Ti3VC2Sb2 (P3m1), (11-20) surface, 4.8 Å film
functional: DFT (r2SCAN)
surface energy: 1.76 J m⁻²

(100)-oriented ordered BaS$_{0.2}$Se$_{0.8}$ surface (Immm), 9.2-Å-thick slab
functional: PBEsol+D3(BJ)
remark: doubtful: it includes the strain energy of another functional's geometry
surface energy: 0.86 J m⁻²

(100)-oriented Ag$_{2}$AlBSe$_{4}$ surface (I$\bar{4}$), 11.5-Å-thick slab
functional: MACE-MPA-0 (machine-learned potential)
surface energy: 0.54 J m⁻²

(0001)-oriented Ru$_{2}$Co surface (P$\bar{3}$m1), 12.6-Å-thick slab
functional: PBEsol+SOC
surface energy: 2.80 J m⁻²

(010)-oriented LaZnAl surface (Pnma), 9.3-Å-thick slab
functional: SevenNet-l3i5 (machine-learned potential)
surface energy: 0.81 J m⁻²

(100)-oriented Rh$_{3}$Ga surface (Pmmn), 6.6-Å-thick slab
functional: SOGGA
remark: doubtful: it includes the strain energy of another functional's geometry
surface energy: 2.02 J m⁻²

(11$\bar{2}$0)-oriented Cs$_{2}$LiCrBr$_{6}$ surface (P$\bar{3}$m1), 11.2-Å-thick slab
functional: DFT (r2SCAN)
surface energy: 0.18 J m⁻²

(110)-oriented Sn$_{3}$AsTe$_{2}$ surface (I4/mmm), 9.1-Å-thick slab
functional: DFT (r2SCAN)
surface energy: 0.25 J m⁻²

(110)-oriented ordered Mg$_{0.5}$Zn$_{0.5}$La surface (Fm$\bar{3}$m), 13.4-Å-thick slab
functional: hybrid DFT (HSE06)
remark: doubtful: it includes the strain energy of another functional's geometry
surface energy: 0.79 J m⁻²

Ga (Cmcm), (010) surface, 12.0 Å film
functional: DFT (r2SCAN)
surface energy: 0.72 J m⁻²
expt.: Ga (Cmce): mean surface energy 0.77 J/m² (293 K)

(10$\bar{1}$0)-oriented YIrBi surface (P$\bar{6}$2m), 19.7-Å-thick slab
functional: hybrid DFT (HSE06)
remark: doubtful: it includes the strain energy of another functional's geometry
surface energy: 1.06 J m⁻²

(110)-oriented Hf$_{3}$Mn$_{2}$Ag surface (P4/mmm), 8.8-Å-thick slab
functional: DFT (r2SCAN)
remark: doubtful: it includes the strain energy of another functional's geometry
surface energy: 1.87 J m⁻²

(111)-oriented Cs$_{2}$PoAt$_{6}$ surface (Fm$\bar{3}$m), 13.8-Å-thick slab
functional: DFT-PBEsol
surface energy: 0.07 J m⁻²

SrMg2Zn2In2 (R-3m), (11-20) surface, 4.6 Å film
functional: r2SCAN+D3(BJ)+SOC
remark: doubtful: it includes the strain energy of another functional's geometry
surface energy: 0.82 J m⁻²

(101)-oriented Sc$_{5}$MnCu$_{4}$ surface (P4/mmm), 12.5-Å-thick slab
functional: DFT (r2SCAN)
remark: doubtful
surface energy: 1.61 J m⁻²

(010)-oriented Bi$_{3}$AsS$_{3}$ surface (P2$_{1}$/m), 4.1-Å-thick slab
functional: DFT (LDA)
remark: doubtful: it includes the strain energy of another functional's geometry
surface energy: 0.46 J m⁻²

(001)-oriented KFeCl$_{4}$ surface (P2$_{1}$/c), 4.9-Å-thick slab
functional: hybrid DFT (HSE06)
surface energy: 0.04 J m⁻²

SrZn2AlSi (I4mm), (100) surface, 8.5 Å film
functional: DFT (r2SCAN)
surface energy: 0.97 J m⁻²

(110)-oriented ordered Hf$_{0.5}$Zr$_{0.5}$O$_{2}$ surface (I4$_{1}$/amd), 7.1-Å-thick slab
functional: DFT (LDA)
remark: doubtful: it includes the strain energy of another functional's geometry
surface energy: 1.67 J m⁻²

(100)-oriented PdNiSn surface (P2$_{1}$/m), 7.7-Å-thick slab
functional: DFT-PBEsol
surface energy: 1.48 J m⁻²

(11$\bar{2}$0)-oriented CsSmS$_{2}$ surface (R$\bar{3}$m), 4.2-Å-thick slab
functional: DFT (r2SCAN)
surface energy: 0.42 J m⁻²

(100)-oriented GdFeO3-type LaTiO$_{3}$ surface, 11.2-Å-thick slab
functional: hybrid DFT (HSE06)
remark: doubtful: it includes the strain energy of another functional's geometry
surface energy: 0.98 J m⁻²

(110)-oriented Rh$_{4}$Co surface (I4/m), 8.3-Å-thick slab
functional: HISS
remark: doubtful: it includes the strain energy of another functional's geometry
surface energy: 1.87 J m⁻²

(101)-oriented HfTa$_{2}$Al$_{2}$ surface (P4/mbm), 10.8-Å-thick slab
functional: DFT (r2SCAN)
surface energy: 2.46 J m⁻²